Computed values

[r²SCAN ΔSCF on r²SCAN+rVV10 geometries] bare Al(111), Cl atom (bonded to Al, and to Al of the surface) of intact adsorbed AlMe2Cl, coverage 0.91 per nm² (remark: not checked against measurements): core-level Cl 2p3/2 binding-energy shift (relative to Cl bonded to Al in gaseous AlMe2Cl, after adding the adsorbate-free surface's work function) = -2.03 eV, initial-state part of the Cl 2p3/2 shift (relative to Cl bonded to Al in gaseous AlMe2Cl, after adding the adsorbate-free surface's work function) = 0.67 eV, final-state (screening) part of the Cl 2p3/2 shift (relative to Cl bonded to Al in gaseous AlMe2Cl, after adding the adsorbate-free surface's work function) = -2.70 eV
[r²SCAN ΔSCF on r²SCAN+rVV10 geometries] pristine Ru(0001), Cl atom (bonded to 3 Ru of the surface) of reacted HfCp2Cl2 (split into C10H10ClHf (on Ru) and Cl (on Ru)), coverage 0.99 per nm² (remark: not checked against measurements; other products may be lower): core-level Cl 2p3/2 binding-energy shift (relative to Cl bonded to Hf in gaseous HfCp2Cl2, after adding the adsorbate-free surface's work function) = -0.17 eV, initial-state part of the Cl 2p3/2 shift (relative to Cl bonded to Hf in gaseous HfCp2Cl2, after adding the adsorbate-free surface's work function) = 2.60 eV, final-state (screening) part of the Cl 2p3/2 shift (relative to Cl bonded to Hf in gaseous HfCp2Cl2, after adding the adsorbate-free surface's work function) = -2.77 eV